First-principles data

| Compound | System | Theory | Remark | Result |
|---|---|---|---|---|
| amorphous SiO2 with 4.1 OH/nm² | reaction O-H* + HfCp(NMe2)3 → O-Hf(C5H5)(NMe2)2* + HNMe2 (HfCp(NMe2)3 = (cyclopentadienyl)tris(dimethylamido)hafnium) at a full inhibitor layer of butyltrihydroxysilane (bound by Si(nBu)(OH)3 + H* → SiC4H11O2* + H2O; 2.8 per nm²), supercell area 1.45 nm², p_gas = 10 Pa | transition-state theory on optB88-vdW//r2SCAN+rVV10 | not checked against measurements; an unconfirmed saddle; one patch of a glass that a learned potential made; the separated products may be too high; the slab has a lower form; with estimated vibrations | lg(r_net / s⁻¹) per site, competing pathways excluded, T = 150 °C -6.4; lg(r_net / s⁻¹) per site, competing pathways excluded, T = 250 °C -6.0; lg(r_net / s⁻¹) per site, competing pathways excluded, T = 350 °C -5.9 |
| hydroxylated m-ZrO2(-111) with 4.5 × 10¹⁴ bridging OH/cm² | reaction O-[C3H9Si]* + MoO2Cl2 → O-MoO2Cl* + [C3H9Si]Cl at a full inhibitor layer of (dimethylamino)trimethylsilane (bound by SiMe3(NMe2) + H* → SiC3H9* + C2H7N; 3.0 per nm²), supercell area 1.33 nm², p_gas = 10 Pa | transition-state theory on HSE06-D3(BJ)//r2SCAN+rVV10 | not checked against measurements; from a constrained structure, not a true saddle; the top may be a constrained point on the way into the layer; with estimated vibrations | lg(r_net / s⁻¹) per site, competing pathways excluded, T = 250 °C -6.7; lg(r_net / s⁻¹) per site, competing pathways excluded, T = 400 °C -5.5; lg(r_net / s⁻¹) per site, competing pathways excluded, T = 550 °C -4.8 |
| TiN(100) (clean surface) | reaction [C2H5S]* + MoO2Cl2 → Cl* + [C2H5S]MoO2Cl at a full inhibitor layer of ethanethiol (bound by EtSH → C2H5S* + ½ H2; 5.0 per nm²), supercell area 1.78 nm², p_gas = 10 Pa | transition-state theory on optB88-vdW//r2SCAN+rVV10 | not checked against measurements; an upper limit; other bonds change too; with estimated vibrations | lg(r_net / s⁻¹) per site, competing pathways excluded, T = 250 °C 4.1; lg(r_net / s⁻¹) per site, competing pathways excluded, T = 400 °C 4.1; lg(r_net / s⁻¹) per site, competing pathways excluded, T = 550 °C 4.1 |
| Si(100)-(2×1), with one H on each dimer atom, carrying the product of Si-H* + MoCl5 → Si-MoCl4* + HCl | reaction MoCl4* + H2 → MoHCl3* + HCl, supercell area 1.18 nm², p_gas = 10 Pa | transition-state theory on optB88-vdW//r2SCAN+rVV10 | not checked against measurements | lg(r_net / s⁻¹) per site, competing pathways excluded, T = 150 °C -8.4; lg(r_net / s⁻¹) per site, competing pathways excluded, T = 250 °C -6.3; lg(r_net / s⁻¹) per site, competing pathways excluded, T = 350 °C -4.9; lg(r_net / s⁻¹) per site, competing pathways excluded, T = 450 °C -3.9 |
| Pt(111) (clean surface) | reaction Mo(MeCp)(CO)2(NO) → C8H6MoNO3* + H* (by C-H scission; Mo(MeCp)(CO)2(NO) = dicarbonyl(methylcyclopentadienyl)(nitrosyl)molybdenum), supercell area 1.07 nm², p_gas = 10 Pa | transition-state theory on optB88-vdW//r2SCAN+rVV10 | r2SCAN+rVV10 missed its lab check on sticking probabilities; assumes that the H is carried off; its electronic state is in doubt; with estimated vibrations | lg(r_net / s⁻¹) per site, competing pathways excluded, T = 150 °C 2.0; lg(r_net / s⁻¹) per site, competing pathways excluded, T = 250 °C 3.8; lg(r_net / s⁻¹) per site, competing pathways excluded, T = 350 °C 4.1; lg(r_net / s⁻¹) per site, competing pathways excluded, T = 450 °C 4.1 |
| amorphous Si3N4 surface with 4.3 NH2 nm⁻² and 4.3 NH nm⁻² | reaction N-[C6H12BO2]* + MoO2Cl2 → N-MoOCl2(O[C6H12BO2])* at a full inhibitor layer of pinacolborane (bound by HBpin + H* → BC6H12O2* + H2; 1.7 per nm²), supercell area 1.16 nm², p_gas = 10 Pa | transition-state theory on r2SCAN+rVV10 | not checked against measurements; its edge-sharing tetrahedra may be unusually reactive; one patch of a glass that a learned potential made; the product can fall back, so it assumes a further step that takes 1 s; the slab has a lower form; with estimated vibrations | lg(r_net / s⁻¹) per site, competing pathways excluded, T = 250 °C -8.7; lg(r_net / s⁻¹) per site, competing pathways excluded, T = 400 °C -10.0; lg(r_net / s⁻¹) per site, competing pathways excluded, T = 550 °C -10.8 |
| bare W(110) | reaction SiMe3(OMe) → SiMe3* + OMe* (SiMe3(OMe) = methoxytrimethylsilane), 1.13 nm² cell, gas at 10 Pa | transition-state theory on optB88-vdW//r2SCAN+rVV10 | r2SCAN+rVV10 missed its lab check on sticking probabilities; the product can fall back, so it assumes a further step that takes 1 s; with estimated vibrations | lg(r_net / s⁻¹) per site, competing pathways excluded, T = 150 °C 0.1; lg(r_net / s⁻¹) per site, competing pathways excluded, T = 250 °C -0.6; lg(r_net / s⁻¹) per site, competing pathways excluded, T = 350 °C -1.3; lg(r_net / s⁻¹) per site, competing pathways excluded, T = 450 °C -3.0 |
| NiAl(110) (clean surface) | reaction aniline → C6H6N* + H* (by C-H scission), supercell area 0.92 nm², p_gas = 10 Pa | transition-state theory on r2SCAN+rVV10 | this method missed its lab check on sticking probabilities; assumes that the H is carried off; with estimated vibrations | lg(r_net / s⁻¹) per site, competing pathways excluded, T = 150 °C -0.8; lg(r_net / s⁻¹) per site, competing pathways excluded, T = 250 °C -0.8; lg(r_net / s⁻¹) per site, competing pathways excluded, T = 350 °C -0.8; lg(r_net / s⁻¹) per site, competing pathways excluded, T = 450 °C -0.7 |
| Mo(110) (clean surface) | reaction OctPO3H2 → C8H18O3P* + H* (by C-H scission; OctPO3H2 = octylphosphonic acid), supercell area 1.54 nm², p_gas = 10 Pa | transition-state theory on rev-vdW-DF2//r2SCAN+rVV10 | this method missed its lab check on sticking probabilities; crowded by its periodic images; with estimated vibrations | lg(r_net / s⁻¹) per site, competing pathways excluded, T = 150 °C 4.3; lg(r_net / s⁻¹) per site, competing pathways excluded, T = 250 °C 4.2; lg(r_net / s⁻¹) per site, competing pathways excluded, T = 350 °C 4.2; lg(r_net / s⁻¹) per site, competing pathways excluded, T = 450 °C 4.1 |
| amorphous HfO2 with 6.7 OH per nm² | reaction O-H* + Hf(MeCp)2Me(OMe) → O-Hf(MeCp)2Me* + MeOH (Hf(MeCp)2Me(OMe) = methoxo(methyl)bis(methylcyclopentadienyl)hafnium) at a full inhibitor layer of acetylacetone (enol) (bound by Hacac + OH* → C5H7O2* + H2O; 3.3 per nm²), 1.19 nm² cell, gas at 10 Pa | transition-state theory on r2SCAN+rVV10 | not checked against measurements; a higher saddle may lie on the way; a lower path may exist; a spectator ligand has slipped on or left its metal; a surface atom is drawn up, over an unknown barrier; an unconfirmed saddle; one patch of a glass that a learned potential made; with estimated vibrations | lg(r_net / s⁻¹) per site, competing pathways excluded, T = 150 °C -35.7; lg(r_net / s⁻¹) per site, competing pathways excluded, T = 250 °C -29.6; lg(r_net / s⁻¹) per site, competing pathways excluded, T = 350 °C -25.5 |
| bare Ru(0001) | reaction Ru(EtCp)2 → C14H17Ru* + H* (by C-H scission; Ru(EtCp)2 = bis(ethylcyclopentadienyl)ruthenium) at a full inhibitor layer of butylamine (bound by BuNH2 → C4H10N* + ½ H2; 2.5 per nm²), 1.57 nm² cell, gas at 10 Pa | transition-state theory on r2SCAN+rVV10 | not checked against measurements; an unconfirmed saddle; assumes that the H is carried off; with estimated vibrations | lg(r_net / s⁻¹) per site, competing pathways excluded, T = 150 °C -0.2; lg(r_net / s⁻¹) per site, competing pathways excluded, T = 250 °C -0.5; lg(r_net / s⁻¹) per site, competing pathways excluded, T = 350 °C -0.6 |
| Cu(111) (clean surface) | reaction Cu(hfac)2 → Cu(hfac)* + hfac* (Cu(hfac)2 = bis(hexafluoroacetylacetonato)copper), supercell area 1.48 nm², p_gas = 10 Pa | transition-state theory on optB88-vdW//r2SCAN+rVV10 | r2SCAN+rVV10 missed its lab check on sticking probabilities; a lower, reacted state exists; the adsorbed molecule has a nearly broken bond; the product can fall back, so it assumes a further step that takes 1 s | lg(r_net / s⁻¹) per site, competing pathways excluded, T = 150 °C 1.4; lg(r_net / s⁻¹) per site, competing pathways excluded, T = 250 °C 1.0; lg(r_net / s⁻¹) per site, competing pathways excluded, T = 350 °C 0.6; lg(r_net / s⁻¹) per site, competing pathways excluded, T = 450 °C -0.1 |
| amorphous Si2N2O substrate exposing 1.7 NH2, 3.4 OH and 3.4 NH sites per square nanometer | reaction N-H* + Ge2H6 → N-GeH3* + GeH4, supercell area 1.18 nm², p_gas = 10 Pa | transition-state theory on ωB97M-V//r2SCAN+rVV10 | r2SCAN+rVV10 missed its lab check on sticking probabilities; a higher saddle may lie on the way; an approximate top, which may be no true saddle; its edge-sharing tetrahedra may be unusually reactive; one patch of a glass that a learned potential made; the slab has a lower form; with estimated vibrations | lg(r_net / s⁻¹) per site, competing pathways excluded, T = 150 °C -15.3; lg(r_net / s⁻¹) per site, competing pathways excluded, T = 250 °C -12.4; lg(r_net / s⁻¹) per site, competing pathways excluded, T = 350 °C -10.4; lg(r_net / s⁻¹) per site, competing pathways excluded, T = 450 °C -8.9 |
| Cu2O(100) with bridging OH at an areal density of 5.6/nm², standing in for copper's native oxide | reaction O-H* + MoO2Br2 → O-MoOBr2(OH)*, supercell area 1.43 nm², p_gas = 10 Pa | transition-state theory on rev-vdW-DF2//r2SCAN+rVV10 | this method missed its lab check on sticking probabilities; an electron probably moves on adsorption; its electronic state is in doubt; the product can fall back, so it assumes a further step that takes 1 s; with estimated vibrations | lg(r_net / s⁻¹) per site, competing pathways excluded, T = 150 °C -2.8; lg(r_net / s⁻¹) per site, competing pathways excluded, T = 250 °C -2.9; lg(r_net / s⁻¹) per site, competing pathways excluded, T = 350 °C -4.5; lg(r_net / s⁻¹) per site, competing pathways excluded, T = 450 °C -5.7 |
| amorphous Al2O3 with 7.2 OH/nm² | reaction O-H* + Mo(PhEt)2 → O-Mo(PhEt)(PhEt·H)* (Mo(PhEt)2 = bis(ethylbenzene)molybdenum) at a full inhibitor layer of ethanol (bound by EtOH + OH* → C2H5O* + H2O; 5.4 per nm²), supercell area 1.11 nm², p_gas = 10 Pa | transition-state theory on r2SCAN+rVV10 | not checked against measurements; a spectator ligand has slipped on or left its metal; crowded by its periodic images; from a constrained structure, not a true saddle; one patch of a glass that a learned potential made; the product can fall back, so it assumes a further step that takes 1 s; the slab has a lower form; with estimated vibrations | lg(r_net / s⁻¹) per site, competing pathways excluded, T = 150 °C -47.1; lg(r_net / s⁻¹) per site, competing pathways excluded, T = 250 °C -41.2; lg(r_net / s⁻¹) per site, competing pathways excluded, T = 350 °C -37.2 |
| bare C54-TiSi2(001) | reaction Ru(tmm)(CO)3 → Ru(tmm)(CO)2* + CO* (with further changes of bonds; Ru(tmm)(CO)3 = tricarbonyl(trimethylenemethane)ruthenium), 1.57 nm² cell, gas at 10 Pa | transition-state theory on optB88-vdW//r2SCAN+rVV10 | r2SCAN+rVV10 missed its lab check on sticking probabilities; a higher saddle may lie on the way; other bonds change too; the slab has a lower form; with estimated vibrations | lg(r_net / s⁻¹) per site, competing pathways excluded, T = 150 °C 4.2; lg(r_net / s⁻¹) per site, competing pathways excluded, T = 250 °C 4.2; lg(r_net / s⁻¹) per site, competing pathways excluded, T = 350 °C 4.1; lg(r_net / s⁻¹) per site, competing pathways excluded, T = 450 °C 4.1 |
| amorphous MoO3 with 4.1 OH per nm² (a model of molybdenum's native oxide) | reaction [C2H3O2]* + Hf(NMe2)4 → NMe2* + [C2H3O2]Hf(NMe2)3* (Hf(NMe2)4 = tetrakis(dimethylamido)hafnium) at a full inhibitor layer of acetic acid (bound by AcOH + OH* → C2H3O2* + H2O; 4.1 per nm²), less one molecule per cell,, 1.46 nm² cell, gas at 10 Pa | transition-state theory on optB88-vdW//r2SCAN+rVV10 | not checked against measurements; a structure isn't fully relaxed; from a constrained structure, not a true saddle; its electronic state is in doubt; one patch of a glass that a learned potential made; the product can fall back, so it assumes a further step that takes 1 s; the reference layer relaxed to a lower form; with estimated vibrations | lg(r_net / s⁻¹) per site, competing pathways excluded, T = 150 °C 3.0; lg(r_net / s⁻¹) per site, competing pathways excluded, T = 250 °C 2.0; lg(r_net / s⁻¹) per site, competing pathways excluded, T = 350 °C -0.9 |
| amorphous WO3 slab with a surface OH density of 4.1 per nm², modeling the native oxide on tungsten | reaction O-H* + Ru(tmm)(CO)3 → O-Ru(CO)3(tmm·H)* (Ru(tmm)(CO)3 = tricarbonyl(trimethylenemethane)ruthenium) at a full inhibitor layer of trimethoxy(propyl)silane (bound by Si(nPr)(OMe)3 + H* → SiC5H13O2* + CH4O; 2.0 per nm²), less one molecule per cell,, supercell area 1.46 nm², p_gas = 10 Pa | transition-state theory on rev-vdW-DF2//r2SCAN+rVV10 | not checked against measurements; an unconfirmed saddle; one patch of a glass that a learned potential made; the product can fall back, so it assumes a further step that takes 1 s; with estimated vibrations | lg(r_net / s⁻¹) per site, competing pathways excluded, T = 150 °C -11.1; lg(r_net / s⁻¹) per site, competing pathways excluded, T = 250 °C -11.7; lg(r_net / s⁻¹) per site, competing pathways excluded, T = 350 °C -12.0 |
| Co(0001) (clean surface) | reaction Hf(NMe2)4 → C8H23HfN4* + H* (by C-H scission; Hf(NMe2)4 = tetrakis(dimethylamido)hafnium) at a full inhibitor layer of acetylacetone (enol) (bound by Hacac → C5H7O2* + ½ H2; 2.7 per nm²), less one molecule per cell,, supercell area 1.47 nm², p_gas = 10 Pa | transition-state theory on rev-vdW-DF2//r2SCAN+rVV10 | not checked against measurements; assumes that the H is carried off; with estimated vibrations | lg(r_net / s⁻¹) per site, competing pathways excluded, T = 150 °C -3.6; lg(r_net / s⁻¹) per site, competing pathways excluded, T = 250 °C -3.9; lg(r_net / s⁻¹) per site, competing pathways excluded, T = 350 °C -4.1 |
| amorphous Ta2O5 with 4.7 OH/nm² | reaction O-H* + MoF6 → O-MoF5* + HF, supercell area 1.27 nm², p_gas = 10 Pa | transition-state theory on optB88-vdW//r2SCAN+rVV10 | r2SCAN+rVV10 missed its lab check on sticking probabilities; a lower path may exist; a proton moves first, over the path's highest saddle; includes a surface proton's move; one patch of a glass that a learned potential made; other bonds change too; the slab has a lower form | lg(r_net / s⁻¹) per site, competing pathways excluded, T = 150 °C 4.2; lg(r_net / s⁻¹) per site, competing pathways excluded, T = 250 °C 4.2; lg(r_net / s⁻¹) per site, competing pathways excluded, T = 350 °C 4.0; lg(r_net / s⁻¹) per site, competing pathways excluded, T = 450 °C 3.7 |